| crystal | space group | case | functional | result |
|---|---|---|---|---|
| monoclinic GaAlO3(100) | - | 5.9 Å thin film | DFT-PBE | EA 3.88 eV |
| Cs4Ba5Na3 | Amm2, #38 | - | DFT (LDA) | calculated bandgap energy 0.00 eV |
| zincblende Sn0.5Ge0.5(110) | - | slab thickness 8.6 Å, H-passivated | DFT-r2SCAN | valence band maximum below the vacuum level 4.62 eV |
| Ba4Sn2TiNbO12 | I4/mmm, #139 | - | DFT-PBE | calculated bandgap energy 0.00 eV |